Simulation summary

CCaFKO<sub>3</sub> in P-6m2, #187, (11-20) facet, thickness t = 12.9 Å
functional: DFT-PBE
ionization energy: 5.7 eV

Ga2SeS in C2/m, sheet, 1 layer
functional: PBE+D3(BJ)
ionization energy: 6.0 eV

GdInN<sub>2</sub> in R-3m, #166, (11-20) facet, thickness t = 3.5 Å
functional: DFT-r2SCAN
ionization energy: 3.7 eV

Sb2SeTe2 in R3m, sheet, 1 layer
functional: vdW-DF-cx
remark: doubtful
ionization energy: 5.5 eV